Simulation summary

Q: What does DFT-r2SCAN give for Zr2HfN in Cmc21?
A: The electronic density of states near the Fermi level (within about 0.4 eV) is 0.605 states/eV per atom.

Task: estimate the r²SCAN+rVV10 result for CuBa2O3 (100) in Immm (9.4 Å thick layer).
Answer: work function Φ 2.85 eV

Task: estimate the PBEsol+U result for GdPdBi in F-43m.
Answer: electronic density of states near the Fermi level (within about 0.2 eV) 0.057 states/eV per atom, spin polarization ratio near the Fermi energy 43.15 % and maximum spin magnetic moment on a single atom 6.905 μB

Task: estimate the DFT (LDA) result for Zn3HgS3Se in P3m1 (remark: doubtful: it includes the strain energy of another functional's geometry).
Answer: enthalpy of formation -0.66 eV/atom